With PBE, we obtain for Heusler GaNbRu<sub>2</sub> a density of 10.19 g/cm³, a ΔE vs. competing phases of -241 meV per atom, an atomization energy per atom of 6.27 eV/atom and an electronic density of states at the Fermi level N(E<sub>F</sub>) of 0.07 per eV per atom.
Calculations on RbZn2P3 (space group Imm2) with r2SCAN yield a density of 3.72 g/cm³, a ΔE vs. competing phases of 216 meV per atom, an atomization energy per atom of 2.53 eV/atom and an electronic density of states at the Fermi level N(E<sub>F</sub>) of 0.26 per eV per atom.
Experiment gives GaK2NaP2 (Ibam) a density of 2.521 g/cm³ (orthorhombic, X-ray density). Calculations on GaK<sub>2</sub>NaP<sub>2</sub> (space group Ibam) with r2SCAN+rVV10 yield a density of 2.59 g/cm³, a ΔE vs. competing phases of -60 meV per atom and an atomization energy per atom of 2.79 eV/atom.
With r2SCAN+rVV10, we obtain for BaBr<sub>6</sub>Th (space group Pmma) a density of 5.67 g/cm³, a ΔE vs. competing phases of 45 meV per atom and an atomization energy per atom of 4.33 eV/atom.
With r2SCAN+rVV10, we obtain for K2Si5S11 (space group P1) a density of 2.30 g/cm³ and an atomization energy per atom of 4.25 eV/atom.
Calculations on BaBiS<sub>2</sub>Te (space group P2<sub>1</sub>/m) with r2SCAN+rVV10 yield a density of 6.02 g/cm³, a ΔE vs. competing phases of 39 meV per atom, an atomization energy per atom of 3.85 eV/atom and an electronic density of states at the Fermi level N(E<sub>F</sub>) of 0.19 per eV per atom.
Experimentally, LiMn2O4 (spinel, Fd-3m) has a density of 4.2 g/cm³ (theoretical (X-ray) density). With r2SCAN+U, we obtain for LiMn<sub>2</sub>O<sub>4</sub> (space group Imma) a density of 4.26 g/cm³.
Calculations on Cl<sub>3</sub>HgNa (space group I-4m2) with r2SCAN+rVV10 yield a density of 4.03 g/cm³ and an atomization energy per atom of 2.43 eV/atom.
With r2SCAN, we obtain for AuHfSi (space group Pnma) a density of 13.16 g/cm³, a ΔE vs. competing phases of 33 meV per atom, an atomization energy per atom of 5.39 eV/atom and an electronic density of states at the Fermi level N(E<sub>F</sub>) of 0.38 per eV per atom.
Calculations on Li4GdAs2 (space group R-3m) with r2SCAN+rVV10 yield a density of 4.66 g/cm³, a ΔE vs. competing phases of 22 meV per atom, an atomization energy per atom of 3.37 eV/atom and an electronic density of states at the Fermi level N(E<sub>F</sub>) of 0.18 per eV per atom.
Calculations on AlNbSe4I4 (space group P-1) with r2SCAN+rVV10 yield a density of 4.48 g/cm³, a ΔE vs. competing phases of 38 meV per atom, an atomization energy per atom of 3.32 eV/atom and an electronic density of states at the Fermi level N(E<sub>F</sub>) of 0.39 per eV per atom.
With r2SCAN, we obtain for Mg<sub>3</sub>O<sub>11</sub>S<sub>2</sub>Te (space group P1) a density of 2.87 g/cm³ and an atomization energy per atom of 4.62 eV/atom.
Calculations on F<sub>3</sub>TlV (space group P6<sub>3</sub>mc) with r2SCAN+U yield a density of 6.06 g/cm³ and a ΔE vs. competing phases of 86 meV per atom.
With r2SCAN, we obtain for BF<sub>5</sub>Pd (space group Imm2) a density of 3.76 g/cm³, a ΔE vs. competing phases of 86 meV per atom and an atomization energy per atom of 4.34 eV/atom.
Calculations on O<sub>6</sub>Ra<sub>2</sub>TeTi (space group R3m) with r2SCAN yield a density of 7.53 g/cm³, a ΔE vs. competing phases of 77 meV per atom and an atomization energy per atom of 5.28 eV/atom.
Calculations on LaOPZn (space group P4/nmm) with r2SCAN yield a density of 5.75 g/cm³, a ΔE vs. competing phases of -115 meV per atom and an atomization energy per atom of 5.00 eV/atom.